formula; symmetry; system; functional; remark; result
alpha-quartz SiO₂; -; nitrogen–magnesium defect pair (N_O–Mg_Si); PBE0; Mg_Si–N_O can rearrange into a lower defect; "binding energy of the complex ((Mg_Si-N_O)′ from Mg_Si′ + N_O×, isolated defects minus complex) 1.47 eV; binding energy of the complex ((Mg_Si-N_O)′′ from Mg_Si′′ + N_O×, isolated defects minus complex) -0.24 eV"
ordered Hf₀.₅Zr₀.₅O₂; Pc, #7; lanthanum–aluminum defect pair (La_Zr–Al_Zr), long-range-ordered alloy; HSE; -; "binding energy of the complex (Fermi level in the middle of the gap, isolated defects minus complex) 0.15 eV; binding energy of the complex (Fermi level at the conduction band minimum, isolated defects minus complex) 0.15 eV"
alpha-Al2O3; R-3c; C on Al's site next to Ge on Al's site; r²SCAN; "C_Al–Ge_Al(-3) has rearranged away from the named sites; the host may rearrange around C_Al–Ge_Al(-3); the host may rearrange around C_Al(-2)"; binding energy of the complex ((C_Al-Ge_Al)′′′ from C_Al′′ + Ge_Al′, isolated defects minus complex) 1.92 eV
HfO₂; Pca2₁, #29; tantalum–magnesium defect pair (Ta_Hf–Mg_Hf); r²SCAN; "some electrons of Mg_Hf–Ta_Hf(-5) may be the host's own; Mg_Hf–Ta_Hf(-5) may not be converged; some electrons of Ta_Hf(-3) may be the host's own"; binding energy of the complex ((Mg_Hf-Ta_Hf)′′′′′ from Mg_Hf′′ + Ta_Hf′′′, isolated defects minus complex) -0.62 eV
ZnGaInO₄; P2/m, #10; tungsten–tin defect pair (W_In–Sn_Ga), long-range-ordered alloy; r²SCAN; Sn_Ga–W_In(+3) can rearrange into a lower defect; binding energy of the complex ((Sn_Ga-W_In)••• from Sn_Ga• + W_In••, isolated defects minus complex) -0.55 eV
β-Si₃N₄; -; phosphorus–boron defect pair (P_Si–B_Si); HSE; "some electrons of B_Si–P_Si(-4) may be the host's own; B_Si–P_Si(-4) may not be converged; some electrons of P_Si(-3) may be the host's own"; binding energy of the complex ((B_Si-P_Si)′′′′ from B_Si′ + P_Si′′′, isolated defects minus complex) -1.34 eV
rutile TiO₂; P4₂/mnm, #136; vacancy–niobium defect pair (V_O–Nb_Ti); r²SCAN; "sensitive to the host's soft mode; Nb_Ti–v_O(+3) may not be converged"; binding energy of the complex ((Nb_Ti-V_O)••• from Nb_Ti• + V_O••, isolated defects minus complex) -0.29 eV
monoclinic ZrO₂; -; strontium–strontium defect pair (Sr_Zr–Sr_Zr); r²SCAN; "the host may rearrange around Sr_Zr–Sr_Zr(0); the host may rearrange around Sr_Zr(0)"; binding energy of the complex ((Sr_Zr-Sr_Zr)× from Sr_Zr× + Sr_Zr×, isolated defects minus complex) 1.45 eV
wurtzite AlN; P63mc; B on Al's site next to Li on Al's site; PBE0; -; "binding energy of the complex ((B_Al-Li_Al)× from B_Al× + Li_Al×, isolated defects minus complex) 0.52 eV; binding energy of the complex ((B_Al-Li_Al)′ from B_Al× + Li_Al′, isolated defects minus complex) 0.46 eV; binding energy of the complex ((B_Al-Li_Al)′′ from B_Al× + Li_Al′′, isolated defects minus complex) 0.18 eV"
Si; -; chromium–germanium defect pair (Crᵢ–Ge_Si); r²SCAN; -; binding energy of the complex ((Ge_Si-Crᵢ)• from Ge_Si× + Crᵢ•, isolated defects minus complex) -0.03 eV
ZnO; -; sulfur–fluorine defect pair (S_O–F_O); HSE; -; "binding energy of the complex (Fermi level in the middle of the gap, isolated defects minus complex) 0.04 eV; binding energy of the complex (Fermi level at the conduction band minimum, isolated defects minus complex) 0.04 eV; binding energy of the complex (neutral pair from neutral constituents, isolated defects minus complex) 0.04 eV"
hexagonal La2O3; P-3m1; N on O's site next to Sr on La's site; HSE; N_O(+4) may not be converged; binding energy of the complex ((N_O-Sr_La)••• from N_O•••• + Sr_La′, isolated defects minus complex) 0.84 eV
Ge; -; silicon–indium defect pair (Si_Ge–In_Ge); r²SCAN; -; binding energy of the complex ((In_Ge-Si_Ge)′ from In_Ge′ + Si_Ge×, isolated defects minus complex) -0.02 eV
GaAs; -; nitrogen–arsenic defect pair (N_As–As_Ga); HSE; -; binding energy of the complex ((As_Ga-N_As)× from As_Ga× + N_As×, isolated defects minus complex) 1.02 eV
C-type Sc₂O₃; -; hydrogen–vacancy defect pair (Hᵢ–V_Sc); r²SCAN; "the host may rearrange around v_Sc–H_i(+2); the host may rearrange around v_Sc(+1)"; binding energy of the complex ((V_Sc-Hᵢ)•• from V_Sc• + Hᵢ•, isolated defects minus complex) 0.85 eV
4H-SiC; -; chlorine–arsenic defect pair (Cl_C–As_Si); HSE; -; "binding energy of the complex ((As_Si-Cl_C)••• from As_Si• + Cl_C••, isolated defects minus complex) -0.45 eV; binding energy of the complex ((As_Si-Cl_C)•• from As_Si• + Cl_C•, isolated defects minus complex) 0.88 eV; binding energy of the complex ((As_Si-Cl_C)• from As_Si• + Cl_C×, isolated defects minus complex) 1.11 eV; binding energy of the complex ((As_Si-Cl_C)× from As_Si• + Cl_C′, isolated defects minus complex) 1.39 eV; binding energy of the complex ((As_Si-Cl_C)′ from As_Si• + Cl_C′ + e⁻, isolated defects minus complex) 1.42 eV"
MgO; -; vacancy–nitrogen defect pair (V_O–N_O); PBE0; N_O–v_O(+5) may not be converged; binding energy of the complex ((N_O-V_O)••••• from N_O••• + V_O••, isolated defects minus complex) -1.02 eV
sinoite (Si₂N₂O); -; hydrogen–boron defect pair (Hᵢ–B_Si); r²SCAN; -; "binding energy of the complex ((B_Si-Hᵢ)• from B_Si× + Hᵢ•, isolated defects minus complex) 0.70 eV; binding energy of the complex ((B_Si-Hᵢ)× from B_Si′ + Hᵢ•, isolated defects minus complex) 1.54 eV"
HfSiO₄; I4₁/amd, #141; titanium–silicon defect pair (Ti_Hf–Si_Hf); PBE0; Si_Hf–Ti_Hf(-4) may not be converged; binding energy of the complex ((Si_Hf-Ti_Hf)′′′′ from Si_Hf′′ + Ti_Hf′′, isolated defects minus complex) -0.54 eV
wurtzite GaN; P63mc; In on Ga's site next to interstitial F; r²SCAN; "In_Ga–F_i can rearrange into a lower defect; F_i can rearrange into a lower defect"; binding energy of the complex ((In_Ga-Fᵢ)′ from In_Ga× + Fᵢ′, isolated defects minus complex) 0.26 eV
h-BN; P6₃/mmc, #194; hydrogen–carbon defect pair (Hᵢ–C_N); HSE; -; "binding energy of the complex (Fermi level at the valence band maximum, isolated defects minus complex) 0.50 eV; binding energy of the complex (Fermi level in the middle of the gap, isolated defects minus complex) 3.00 eV; binding energy of the complex (neutral pair from neutral constituents, isolated defects minus complex) 4.18 eV"
α-SnO; P4/nmm, #129; nitrogen–fluorine defect pair (N_O–F_O); r²SCAN; -; binding energy of the complex ((F_O-N_O)× from F_O• + N_O′, isolated defects minus complex) 0.29 eV
β-Ga₂O₃; C2/m, #12; hydrogen–germanium defect pair (Hᵢ–Ge_Ga); r²SCAN; -; binding energy of the complex ((Ge_Ga-Hᵢ)•• from Ge_Ga• + Hᵢ•, isolated defects minus complex) -0.36 eV
CuAu-type In₀.₅Ga₀.₅As; -; hydrogen–silicon defect pair (Hᵢ–Si_Ga), long-range-ordered alloy; r²SCAN; Si_Ga–H_i(+2) can rearrange into a lower defect; binding energy of the complex ((Si_Ga-Hᵢ)•• from Si_Ga• + Hᵢ•, isolated defects minus complex) -0.20 eV
bixbyite In₂O₃; -; tin–molybdenum defect pair (Sn_In–Mo_In); HSE; -; "binding energy of the complex (Fermi level at the host's own trapped hole's level, isolated defects minus complex) -1.01 eV; binding energy of the complex (Fermi level in the middle of the gap, isolated defects minus complex) -0.98 eV; binding energy of the complex (Fermi level at the conduction band minimum, isolated defects minus complex) -0.39 eV; binding energy of the complex (neutral pair from neutral constituents, isolated defects minus complex) -0.39 eV"
2H-MoS₂; P6₃/mmc, #194; vacancy–oxygen defect pair (V_Mo–O_S); r²SCAN; -; "binding energy of the complex ((O_S-V_Mo)× from O_S× + V_Mo×, isolated defects minus complex) 0.29 eV; binding energy of the complex ((O_S-V_Mo)′ from O_S× + V_Mo′, isolated defects minus complex) 0.37 eV; binding energy of the complex ((O_S-V_Mo)′′ from O_S× + V_Mo′′, isolated defects minus complex) 0.36 eV"
zinc-blende SiGe; F-43m; Sb on Si's site next to interstitial O, an ordered alloy; HSE; -; "binding energy of the complex (Fermi level at the valence band maximum, isolated defects minus complex) -0.06 eV; binding energy of the complex (Fermi level in the middle of the gap, isolated defects minus complex) -0.06 eV; binding energy of the complex (Fermi level at the conduction band minimum, isolated defects minus complex) 0.09 eV; binding energy of the complex (neutral pair from neutral constituents, isolated defects minus complex) -0.06 eV"
rutile SnO₂; P4₂/mnm, #136; vacancy–niobium defect pair (V_Sn–Nb_Sn); PBE0; "Nb_Sn–v_Sn can rearrange into a lower defect; v_Sn can rearrange into a lower defect"; binding energy of the complex ((Nb_Sn-V_Sn)′′ from Nb_Sn• + V_Sn′′′, isolated defects minus complex) 2.95 eV
alpha-quartz GeO₂; P3₁21, #152; hydrogen–vacancy defect pair (Hᵢ–V_O); HSE; v_O–H_i(+3) may not be converged; binding energy of the complex (Fermi level at the host's own trapped hole's level, isolated defects minus complex) -0.78 eV